Calculated properties

r2SCAN meta-GGA gives the (110) surface of EuHg in Pm-3m (8.1 Å film) (remark: doubtful) a DOS within ~0.2 eV of EF of 1.067 states/eV per atom. HSE06 hybrid DFT predicts that ThCuAsO in P4/nmm has a DOS within ~0.4 eV of EF of 0.025 states/eV per atom. r2SCAN meta-GGA gives neutral C in an interstitial position in Y3IrAl3SnGe in No. 143 (27-atom cell, from the pure elements) a formation energy of 1.43 eV. PET-OMAD-S (machine-learned potential) gives Pd2Al in No. 62 a formation energy from the elements of -0.84 eV/atom. r2SCAN+D4 gives the (0 0 1) facet of LuInO3 in No. 62 (10.8 Å film) an electron affinity χ of 3.83 eV. r2SCAN+SOC gives Ta4NbW in No. 123 a cell volume per atom of 17.6 Å^3/atom. r2SCAN+SOC gives the (1 0 0) facet of RhAgTe4 in No. 10 (20.5 Å film) a DOS within ~0.2 eV of EF of 0.306 states/eV per atom. DFT (PBEsol) predicts that a neutral In antisite on the Ga site in InGa2AlAs4 in No. 12 (32-atom cell, from the pure elements) has a formation energy of 0.14 eV. SevenNet-0 (machine-learned potential) predicts that the (0 1 0) facet of ordered Mg0.5Zn0.5S in No. 62 (9.1 Å film) has an E_surf of 0.64 J m-2. r2SCAN meta-GGA predicts that the (110) surface of Zr2VN2 in C2/m (8.2 Å film) has a nearest-neighbor distance averaged over all atoms of 2.030 Å, a film thickness t from the outermost nuclear positions of 7.685 Å and a shortest interatomic distance d_min of 1.876 Å. DFT (PBEsol) gives a neutral Cu antisite on the Mn site in A-site-ordered perovskite GdMn4Cu3O12 (40-atom cell) a DOS within ~0.4 eV of EF of 0.255 states/eV per atom, a spin polarisation of the electronic states near the Fermi level of -13.15 %, a M_tot per cell of 30 Bohr magnetons and a largest single-site spin moment (m_max) of 6.902 Bohr magnetons. DFT (PBEsol) predicts that Ti4Au4Al3Tl in No. 215 has a cell volume per atom of 19.0 Å^3/atom.